First-principles data

Task: estimate the MS0 result for C2LiS2 (C2/m).
Answer: atomic volume 19 Å³/atom